Simulation summary

When a neutral N vacancy (V_{N}) (site 3 of 3) in trigonal B6N3P2As in P3m1 (pure-element reservoirs, 48-atom supercell) is calculated with r2SCAN meta-GGA (remark: doubtful: the cell, or its vacuum, may be too small for this result), the formation energy is 4.33 eV. When a neutral P vacancy (V_{P}) in orthorhombic Zr4PN2 in Cmcm (pure-element reservoirs, 28-atom supercell) is calculated with r2SCAN+rVV10 (remark: doubtful: it includes the strain energy of another functional's geometry), the formation energy is 3.49 eV. We ran HSE06 hybrid DFT on a neutral Sc vacancy (V_{Sc}) (13-fold site) in triclinic Sc3Se in P1 (in the scandium-rich limit, using a cell of 32 atoms) (remark: doubtful: it includes the strain energy of another functional's geometry) and found that its formation energy is 1.08 eV. When a neutral Ni vacancy (V_{Ni}) in tetragonal FeCoNi2 in P4/mmm (pure-element reservoirs, 32-atom supercell) is calculated with r2SCAN meta-GGA, the formation energy is 2.05 eV. When a neutral Rh vacancy (V_{Rh}) (9-fold site) in triclinic Y3Rh4In7 in P-1 (pure-element reservoirs, 28-atom supercell) is calculated with DFT (PBEsol), the formation energy is 0.87 eV. When neutral antisite Sc on the Se sublattice (Sc_{Se}) (5-fold site) in rhombohedral La3Y3ScSe8 in R-3m (pure-element reservoirs, 30-atom supercell) is calculated with r2SCAN meta-GGA, the formation energy is 4.61 eV. When a neutral Ag vacancy (V_{Ag}) in tetragonal La2AgAl7 in P4mm (pure-element reservoirs, 40-atom supercell) is calculated with vdW-DF-cx (remark: doubtful: it includes the strain energy of another functional's geometry), the formation energy is 1.06 eV. We ran DFT-LDA on a neutral P vacancy in InGaAl2P4 in I-4 (32-atom cell, from the pure elements) (remark: doubtful: it includes the strain energy of another functional's geometry) and found that its formation energy is 3.54 eV. We ran r2SCAN+D3(BJ) on a neutral Pt vacancy (V_{Pt}) (site 3 of 4) in monoclinic Pt4S4Se3Te in Pm (pure-element reservoirs, 24-atom supercell) and found that its formation energy is 2.74 eV. We ran rVV10 on a neutral In vacancy (V_{In}) (site 7 of 7) in trigonal In7GaSe8 in P3m1 (pure-element reservoirs, 48-atom supercell) and found that its formation energy is 2.26 eV. We ran HSE06 hybrid DFT on neutral interstitial O (O_{i}) in monoclinic Pb6S2SeTe3 in C2 (pure-element reservoirs, 36-atom supercell) (remark: doubtful: it includes the strain energy of another functional's geometry) and found that its formation energy is 0.94 eV. When a neutral In vacancy (V_{In}) (site 3 of 4) in orthorhombic In4Ga2PAs5 in Pmm2 (pure-element reservoirs, 24-atom supercell) is calculated with OFR2 (remark: doubtful: it includes the strain energy of another functional's geometry), the formation energy is 3.73 eV. We ran HSE06 hybrid DFT on a neutral Ag vacancy in Sc3Pt2Ag3 in P31m (24-atom cell, from the pure elements) (remark: doubtful: it includes the strain energy of another functional's geometry) and found that its formation energy is 1.22 eV. We ran HSE06 hybrid DFT on a neutral Al vacancy (V_{Al}) in monoclinic Sc3InAl2N6 in C2/m (pure-element reservoirs, 36-atom supercell) (remark: doubtful: it includes the strain energy of another functional's geometry) and found that its formation energy is 9.42 eV. When a neutral Ba self-interstitial (Ba_{i}) in orthorhombic BaPbHf2O6 in Amm2 (pure-element reservoirs, 30-atom supercell) is calculated with OFR2 (remark: doubtful: it includes the strain energy of another functional's geometry), the formation energy is 1.52 eV. We ran r2SCAN+rVV10 on a neutral O vacancy (V_{O}) (site 2 of 2) in rhombohedral ScZn2BiO6 in R3 (pure-element reservoirs, 40-atom supercell) and found that its formation energy is 2.80 eV. We ran DFT (PBEsol) on neutral antisite Co on the Al sublattice (Co_{Al}) in cubic CoAlSi in F-43m (pure-element reservoirs, 24-atom supercell) and found that its formation energy is 0.49 eV. When a neutral Ga vacancy (V_{Ga}) (site 1 of 3) in tetragonal Y2Ir3PdGa4 in P-4m2 (pure-element reservoirs, 30-atom supercell) is calculated with r2SCAN meta-GGA, the formation energy is 1.63 eV. When a neutral Rh vacancy (V_{Rh}) in rhombohedral La2Rh3Ge in R-3m (pure-element reservoirs, 24-atom supercell) is calculated with DFT (PBEsol), the formation energy is 2.01 eV. We ran PET-MAD-S 1.6 (machine-learned potential) on neutral antisite Sc on the Al sublattice (Sc_{Al}) in rhombohedral Sc2MoAl3 in R-3m (pure-element reservoirs, 24-atom supercell) and found that its formation energy is 1.78 eV. When a neutral Nb vacancy (V_{Nb}) in cubic NbPdCu4 in F-43m (pure-element reservoirs, 24-atom supercell) is calculated with r2SCAN+SOC (remark: doubtful: it includes the strain energy of another functional's geometry), the formation energy is 1.85 eV. When a neutral La vacancy (V_{La}) in tetragonal LaYGa2 in P4/mmm (pure-element reservoirs, 32-atom supercell) is calculated with DFT (PBEsol), the formation energy is 2.09 eV. We ran MS-B86bl on a neutral S self-interstitial (S_{i}) in trigonal Y3SeS2 in P-3m1 (pure-element reservoirs, 24-atom supercell) (remark: doubtful: it includes the strain energy of another functional's geometry) and found that its formation energy is 1.50 eV. When a neutral S self-interstitial (S_{i}) in triclinic Pb6SSe4Te in P1 (pure-element reservoirs, 36-atom supercell) is calculated with MACE-MPA-0 (machine-learned potential), the formation energy is 0.73 eV.